compound, case, theory, remark, result
clean W(110), "reaction C3H7Si* → C3H7* + Si* at a full inhibitor layer of trichloro(propyl)silane (bound by Si(nPr)Cl3 → SiC3H7* + 3 Cl*; 1.3 per nm²), 1.48 nm² cell", transition-state theory on optB88-vdW//r²SCAN+rVV10, r2SCAN+rVV10 missed its lab check on layers' densities and losses, "Arrhenius activation energy for the forward reaction (250 °C) 1.49 eV; log10 of the forward rate constant in s⁻¹ at 250 °C -1.0; log10 of the gross forward rate per site in s⁻¹ at 250 °C, not corrected for the reverse reaction -1.0"
OH-terminated amorphous Al2O3 (7.2 OH nm⁻²), "reaction C3H9OSi* + H* → C3H10OSi at a full inhibitor layer of hexamethyldisilazane (bound by SiMe3(NHSiMe3) + H* → SiC3H9* + SiC3H11N; 2.7 per nm²), 1.11 nm² cell", transition-state theory on HSE06-D3(BJ)//r²SCAN+rVV10, r2SCAN+rVV10 missed its lab check on layers' densities and losses; one patch of a glass that a learned potential made; the slab has a lower form, "Arrhenius activation energy for the forward reaction (250 °C) 0.39 eV; log10 of the forward rate constant in s⁻¹ at 250 °C 9.2; decadic logarithm of the reverse reaction rate constant, k in s⁻¹, at 250 °C 12.5; kB T² d ln k_des/dT for the gaseous product at 250 °C 1.07 eV; log10 of the rate coefficient for desorption of the gaseous product in s⁻¹ at 250 °C 8.4"
OH-terminated amorphous TiO2 (4.1 OH nm⁻²), "reaction C6H11O* + H* → C6H12O at a full inhibitor layer of 3-hexyne (bound by hexyne + H* → C6H11*; 2.7 per nm²), 1.46 nm² cell", transition-state theory on optB88-vdW//r²SCAN+rVV10, r2SCAN+rVV10 missed its lab check on layers' densities and losses; one patch of a glass that a learned potential made, "Arrhenius activation energy for the forward reaction (250 °C) 0.68 eV; log10 of the forward rate constant in s⁻¹ at 250 °C 6.5; decadic logarithm of the reverse reaction rate constant, k in s⁻¹, at 250 °C 12.9; kB T² d ln k_des/dT for the gaseous product at 250 °C 1.51 eV; log10 of the rate coefficient for desorption of the gaseous product in s⁻¹ at 250 °C 4.2"
amorphous HfO2 with 6.7 OH per nm², "reaction C6H15OSi* + H* → C6H16OSi at a full inhibitor layer of butyl(dimethylamino)dimethylsilane (bound by SiMe2(nBu)(NMe2) + H* → SiC6H15* + C2H7N; 2.5 per nm²), 1.19 nm² cell", transition-state theory on HSE06-D3(BJ)//r²SCAN+rVV10, r2SCAN+rVV10 missed its lab check on layers' densities and losses; crowded by its periodic images; one patch of a glass that a learned potential made, "Arrhenius activation energy for the forward reaction (250 °C) 0.39 eV; log10 of the forward rate constant in s⁻¹ at 250 °C 9.5; decadic logarithm of the reverse reaction rate constant, k in s⁻¹, at 250 °C 12.0"
a-Si3N4 surface bearing 4.3 NH2 groups and 4.3 NH groups per nm², "reaction C5H9O2* + H* → tBuCOOH at a full inhibitor layer of pivalic acid (bound by tBuCOOH + NH2* → C5H9O2* + NH3; 3.4 per nm²), 1.16 nm² cell", transition-state theory on optB88-vdW//r²SCAN+rVV10, r2SCAN+rVV10 missed its lab check on layers' densities and losses; a higher saddle may lie on the way; its edge-sharing tetrahedra may be unusually reactive; one patch of a glass that a learned potential made; the slab has a lower form, "Arrhenius activation energy for the forward reaction (250 °C) 2.93 eV; log10 of the forward rate constant in s⁻¹ at 250 °C -14.7; decadic logarithm of the reverse reaction rate constant, k in s⁻¹, at 250 °C 1.4"
OH-terminated amorphous SiO2 (4.1 OH nm⁻²), "reaction C4H7O2* + H* → C3H8 + CO2* at a full inhibitor layer of butanoic acid (bound by nPrCOOH + OH* → C4H7O2* + H2O; 3.4 per nm²), 1.45 nm² cell", transition-state theory on ωB97M-V//r²SCAN+rVV10, r2SCAN+rVV10 missed its lab check on layers' densities and losses; a higher saddle may lie on the way; one patch of a glass that a learned potential made; the slab has a lower form; with estimated vibrations, "Arrhenius activation energy for the forward reaction (250 °C) 3.81 eV; log10 of the forward rate constant in s⁻¹ at 250 °C -23.2; decadic logarithm of the reverse reaction rate constant, k in s⁻¹, at 250 °C 3.0"
amorphous WO3 with 4.1 OH per nm² (a model of tungsten's native oxide), "reaction C2H3O2* + H* → AcOH at a full inhibitor layer of acetic acid (bound by AcOH + OH* → C2H3O2* + H2O; 3.4 per nm²), 1.46 nm² cell", transition-state theory on ωB97M-V//r²SCAN+rVV10, r2SCAN+rVV10 missed its lab check on layers' densities and losses; a higher saddle may lie on the way; one patch of a glass that a learned potential made, "Arrhenius activation energy for the forward reaction (250 °C) 0.79 eV; log10 of the forward rate constant in s⁻¹ at 250 °C 4.9; decadic logarithm of the reverse reaction rate constant, k in s⁻¹, at 250 °C 11.6"
"hydroxylated (-111) surface of monoclinic ZrO2, with 4.5 bridging OH groups per nm²", "reaction C5H7O2* + H* → Hacac at a full inhibitor layer of acetylacetone (enol) (bound by Hacac + OH* → C5H7O2* + H2O; 3.0 per nm²), 1.33 nm² cell", transition-state theory on HSE06-D3(BJ)//r²SCAN+rVV10, "r2SCAN+rVV10 missed its lab check on layers' densities and losses; a higher saddle may lie on the way; from a constrained structure, not a true saddle; with estimated vibrations", Arrhenius activation energy for the forward reaction (250 °C) 2.78 eV; log10 of the forward rate constant in s⁻¹ at 250 °C -13.3
bare Ru(0001), "reaction C4H9S* → C4H8 + SH* at a full inhibitor layer of butanethiol (bound by BuSH → C4H9S* + ½ H2; 5.7 per nm²), 1.57 nm² cell", transition-state theory on rev-vdW-DF2//r²SCAN+rVV10, r2SCAN+rVV10 missed its lab check on layers' densities and losses; a lower path may exist; with estimated vibrations, Arrhenius activation energy for the forward reaction (250 °C) 1.54 eV; log10 of the forward rate constant in s⁻¹ at 250 °C -1.8
clean Cu(111), "reaction 2 CH3S* → (CH3S)2 at a full inhibitor layer of methanethiol (bound by MeSH → CH3S* + ½ H2; 6.1 per nm²), 1.48 nm² cell", transition-state theory on r²SCAN+rVV10, this method missed its lab check on layers' densities and losses; with estimated vibrations, "Arrhenius activation energy for the forward reaction (250 °C) 1.82 eV; forward log10 A (A in s⁻¹, 250 °C) 12.8; log10 of the forward rate constant in s⁻¹ at 250 °C -4.7; decadic logarithm of the reverse reaction rate constant, k in s⁻¹, at 250 °C 12.8; kB T² d ln k_des/dT for the gaseous product at 250 °C 0.97 eV; log10(ν_des / s⁻¹) of the gaseous product at 250 °C 17.8"
clean (100)-oriented TiN surface, "reaction C5H13O2Si* → C3H7* + C2H6O2Si* at a full inhibitor layer of trimethoxy(propyl)silane (bound by Si(nPr)(OMe)3 → SiC5H13O2* + CH3O*; 1.7 per nm²), 1.78 nm² cell", transition-state theory on optB88-vdW//r²SCAN+rVV10, r2SCAN+rVV10 missed its lab check on layers' densities and losses; an unconfirmed saddle; the saddle may be that of another motion; with estimated vibrations, "Arrhenius activation energy for the forward reaction (250 °C) 1.61 eV; log10 of the forward rate constant in s⁻¹ at 250 °C -2.1; log10 of the gross forward rate per site in s⁻¹ at 250 °C, not corrected for the reverse reaction -2.1"
wurtzite CoO(0001) with 5.7 bridging OH per nm² (a model of cobalt's native oxide), "reaction C5H7O2* + H* → Hacac at a full inhibitor layer of acetylacetone (enol) (bound by Hacac + OH* → C5H7O2* + H2O; 2.8 per nm²), 1.40 nm² cell", transition-state theory on optB88-vdW//r²SCAN+rVV10, r2SCAN+rVV10 missed its lab check on layers' densities and losses; this method nearly closes the oxide's gap, "Arrhenius activation energy for the forward reaction (250 °C) 1.50 eV; log10 of the forward rate constant in s⁻¹ at 250 °C -1.6; decadic logarithm of the reverse reaction rate constant, k in s⁻¹, at 250 °C 8.8; kB T² d ln k_des/dT for the gaseous product at 250 °C 1.18 eV; log10 of the rate coefficient for desorption of the gaseous product in s⁻¹ at 250 °C 6.9"
OH-terminated amorphous Ta2O5 (4.7 OH nm⁻²), "reaction AcOH* → AcOH at a full inhibitor layer of acetic acid (bound by AcOH + OH* → C2H3O2* + H2O; 3.9 per nm²), 1.27 nm² cell", transition-state theory on HSE06-D3(BJ)//r²SCAN+rVV10, r2SCAN+rVV10 missed its lab check on layers' densities and losses; an unconfirmed saddle; one patch of a glass that a learned potential made; the saddle may be that of another motion; the slab has a lower form; with estimated vibrations, "Arrhenius activation energy for the forward reaction (250 °C) 0.98 eV; log10 of the forward rate constant in s⁻¹ at 250 °C 4.0; decadic logarithm of the reverse reaction rate constant, k in s⁻¹, at 250 °C 5.7"
clean Mo(110), "reaction C2F3O* → CF3* + CO* at a full inhibitor layer of CF3COOH (bound by CF3COOH → C2OF3* + O* + ½ H2; 3.9 per nm²), 1.54 nm² cell", transition-state theory on optB88-vdW//r²SCAN+rVV10, r2SCAN+rVV10 missed its lab check on layers' densities and losses, "Arrhenius activation energy for the forward reaction (250 °C) 1.77 eV; log10 of the forward rate constant in s⁻¹ at 250 °C -3.9; log10 of the gross forward rate per site in s⁻¹ at 250 °C, not corrected for the reverse reaction -3.9"
amorphous MoO3 with 4.1 OH/nm² (model of the native oxide on Mo), "reaction C3H9OSi* + H* → C3H10OSi at a full inhibitor layer of (dimethylamino)trimethylsilane (bound by SiMe3(NMe2) + H* → SiC3H9* + C2H7N; 2.7 per nm²), 1.46 nm² cell", transition-state theory on ωB97M-V//r²SCAN+rVV10, "r2SCAN+rVV10 missed its lab check on layers' densities and losses; an approximate top, which may be no true saddle; one patch of a glass that a learned potential made; with estimated vibrations", "Arrhenius activation energy for the forward reaction (250 °C) 1.17 eV; log10 of the forward rate constant in s⁻¹ at 250 °C 2.2; decadic logarithm of the reverse reaction rate constant, k in s⁻¹, at 250 °C 7.1"